DFT results

HISS predicts that Ge_2O≡Ge dangling bond near the Ge(001)/HfO2 interface (0.4 Å into the Ge from interface 2, the lower (001) face of Ge against HfO2, total charge 0, reaction: among the atoms of Ge-H + HF, a step that breaks Ge-H, O-Hf, Hf-O, O-H and Hf-F and forms Ge-F, Hf-O and H-H) (remark: one path at one site in one model; a more direct path may be much lower; an end point may not be fully relaxed; may include a change elsewhere in the stack; more than one step, with one saddle converged; not checked against measurements) has a reverse barrier of 0.33 eV.

r2SCAN+rVV10 predicts that the reaction Si2H6(g) → SiH3* + SiH3* (dissociative adsorption; SiH3 goes to the P atom and SiH3 to the In atom) at the two atoms of one dimer (bare In and bare P) on clean InP(001) with the (2×4) mixed-dimer reconstruction (A = 2.77 nm² per surface cell) (remark: this method missed its lab check on barriers; the path's product lies well above the lowest) has a reverse barrier of 0.66 eV.

HSE06 hybrid DFT gives a near-interface Si dangling bond with three Si back-bonds at Al2O3/Si(001) (0.5 Å into the Si from interface 2, the lower (001) face of Si against Al2O3, total charge 0, reaction: Si-H + H2O → Si-OH + H2) (remark: one path at one site in one model; not checked against measurements) a reverse barrier of 2.14 eV.

RPBE//r2SCAN+rVV10 predicts that the reaction Ga-O-H* + SiH(NMe2)3 → Ga-O-SiH(NMe2)2* + HNMe2 (next cycle's ligand exchange; following O-H* + GaMe3 → O-GaMe2* + CH4 and then O-GaMe2* + H2O → O-GaMe(OH)* + CH4 and then O-GaMe(OH)* + H2O → O-Ga(OH)2* + CH4; the grafted Ga is bonded to one O and one OH of the surface) on (101)-oriented alpha-cristobalite SiO2 with a silanol number of 4.9 OH/nm2 (all single silanols) (in-plane supercell area of 1.63 nm²) (remark: r2SCAN+rVV10 missed its lab check on barriers; a barrierless path may exist; a higher saddle may lie on the way; a lower path may exist; the by-product is still bonded; the starting surface has a lower form) has a reverse barrier (from the adsorbed products) of 0.52 eV.

rev-vdW-DF2//r2SCAN+rVV10 gives the etch step (*Ge)(*GeF)(*Si)SiF + F(g) → (*Ge)(*GeF)SiF2 + *Si• (F• breaking the Si-Si back bond) on Si0.5Ge0.5(100)(2×1) with one F per dimer atom (four-coordinate silicon site, initial bond distances 1.59 Å to fluorine, 2.36 Å to silicon, 2.39 and 2.47 Å to germanium, 1.22 nm² cell) (remark: r2SCAN+rVV10 missed its lab check on barriers; a barrierless path may exist; a structure isn't fully relaxed; its electronic state is in doubt; one random arrangement of the alloy; semilocal DFT tends to lower or remove radicals' barriers; the etchant has already bound at the start; the saddle covers only part of the step; the saddle may be that of another motion) a reverse barrier of 0.79 eV.

HISS predicts that an unbroken Si–Si bond near the interface of SiO2 with relaxed Si0.25Ge0.75(001) (0.7 Å into the Si0.25Ge0.75 from interface 2, total charge 0, reaction: Si-Si + H2O → Si-OH + H-Si) (remark: one path at one site in one model; the bonds that change differ from those named; not checked against measurements) has a reverse barrier of 1.74 eV.

HSE06-D3(BJ)//r2SCAN+rVV10 predicts that the reaction Ge2H6(g) → GeH3* + GeH3* (dissociative adsorption; GeH3 goes to the Ge atom and GeH3 to the Ga atom) at the two atoms of one dimer (bare Ge and bare Ga) on otherwise hydrogen-terminated Ge(001) 2x1 surface (A = 2.56 nm² per surface cell) (remark: r2SCAN+rVV10 missed its lab check on barriers; its electronic state is in doubt) has a reverse barrier of 1.39 eV.

HSE06 hybrid DFT predicts that an N dangling bond (backed by three Ga) near the interface of HfO2 on GaN(0001) (1.2 Å into the GaN from interface 2, the N face, (000-1), of GaN against HfO2, total charge 0, reaction: N• + H2 → N-H + H) (remark: one path at one site in one model; the released atom ends up bonded, not free; the products have a lower arrangement; not checked against measurements) has a reverse barrier of 2.49 eV and a reaction energy (final less initial state) of -2.27 eV.

HISS predicts that an O vacancy near the interface of amorphous Al2O3 on amorphous SiO2 (0.9 Å into the amorphous SiO2 from interface 1, total charge 0, reaction: Si-Si + H2O → Si-OH + H-Si) (remark: one path at one site in one model; an end point may not be fully relaxed; more than one step, with one saddle converged; the path dips below its end; the products have a lower arrangement; not checked against measurements) has a reverse barrier of 1.48 eV.

RPBE//r2SCAN+rVV10 gives the reaction SiCl4 → SiCl3* + Cl* (dissociative adsorption) on bare Co(0001) (0.84 nm² cell) (remark: r2SCAN+rVV10 missed its lab check on barriers; other bonds change too) a reverse barrier of 1.74 eV.

rev-vdW-DF2//r2SCAN+rVV10 gives the etch step *TaO + *F → TaOF(g) (the Ta is an adatom, and takes F from the terrace) on Ta(110) + 0.8 F nm⁻² (terrace) (surface area of 1.23 nm² per cell) (remark: not checked against measurements; a higher saddle may lie on the way) a reverse barrier (from the adsorbed products) of 0.72 eV and an overall barrier (largest rise from any state to a later one, desorption included) of 5.43 eV.

r2SCAN meta-GGA predicts that an N vacancy near the interface of pseudomorphic Al0.5Ga0.5N on GaN(0001) (1.0 Å into the Al0.5Ga0.5N from interface 1, the Ga face, (0001), of GaN against Al0.5Ga0.5N, total charge +2, reaction: H in the N vacancy → the vacancy + H on a nearby anion) (remark: one path at one site in one model; the products have a lower arrangement; not checked against measurements) has a reverse barrier of 0.71 eV and a reaction energy (final less initial state) of 1.59 eV.